Simulation summary

Formula  System  Theory  Remark  Formation energy with respect to 0.937 rocksalt SrO + 0.063 rocksalt BaO [meV per formula unit]
rocksalt SrO with 1 Sr replaced by Ba in a supercell of 16 formula units  fully optimized at 0 GPa  HSE06 on r²SCAN+rVV10 geometries  not checked against measurements  15.8